Calculated properties

With AM05, we obtain for Sr5CaZn6 (Cmmm) a V/N of 26.6 Å³ per atom. Calculations on triclinic Mg₂Zn₃S₃O₂ (P1) with r2SCAN+D3(BJ)-ATM yield a V/N of 16.3 Å³ per atom. With r2SCAN, we obtain for Sc2Rh3Sn2 (Cm) a D(E) averaged from about 0.4 eV below to about 0.4 eV above EF of 0.395 states/eV per atom. With r2SCAN, we obtain for the (001) surface of LaRh4Sn6 (I-42m) (14.4 Å film) a surface energy σ of 1.06 J/m². With HSE06, we obtain for a film with its surfaces parallel to the (010) planes of Hf₂ZnSi (about 9 Å thick, orientation given in the ordered crystal's axes, with mercury in place of the outermost zinc) a calculated electronic band gap of 0.00 eV. With LAK, we obtain for sodium on the scandium site in AlB2-type scandium diboride (on 1 of 8 sublattice sites) a D(E) averaged from about 0.4 eV below to about 0.4 eV above EF of 0.213 states/eV per atom. With SevenNet-l3i5 (machine-learned potential), we obtain for Pd substituting for Ge in MnCo2Ge (Fm-3m) (1 in 8) a substitution energy E_sub of 0.72 eV. With vdW-DF3-opt1, we obtain for the (110) surface of Ti3MnPd4 (P4/mmm) (8.7 Å film) (remark: doubtful: it includes the strain energy of another functional's geometry) a surface energy σ of 2.05 J/m².